First-principles data

At the PET-OMat-S (machine-learned potential) level, ZrAl2Mn3 [P4/mmm] (remark: doubtful: it relaxed to a cell whose proportions differ from the given one's by over 8%) shows a mean atomic volume of 14.3 Å^3/atom.
According to SOGGA, Al₄PAs₂Sb [No. 160] has an E_f of -0.26 eV per atom.